First-principles data

At the PBE+U level, CuMn3O2F6 (space group P21/c) shows a magnetic moment per atom of 1.14 μB/atom.

According to vdW-DF-C09, rhombohedral W3Mn (space group R-3m) (on the lattice of W3Re) has a magnetic moment per atom of 0.36 μB/atom.

At the r2SCAN level, rhombohedral CdV2B2O7 (space group R-3c) shows a magnetic moment per atom of 0.00 μB/atom.

According to rev-vdW-DF2, orthorhombic MnTe (space group Cmcm) (-1.2% uniaxial strain along [010]) has a magnetic moment per atom of 0.00 μB/atom.

According to r2SCAN, orthorhombic Ag2FeGaF7 (space group Imma) has a magnetic moment per atom of 0.00 μB/atom.

According to LDA+SOC, trigonal CdMn3Te4 (space group P-3m1) has a magnetic moment per atom of 0.59 μB/atom.

At the PBE level, trigonal Co7Pd3 (space group P3m1) (-0.5% uniaxial strain along [1-100]) shows a magnetic moment per atom of 1.31 μB/atom.

At the LDA (VWN) level, Mn2OS (space group R-3m) (spins alternating (10-10) planes) shows a magnetic moment per atom of 0.00 μB/atom.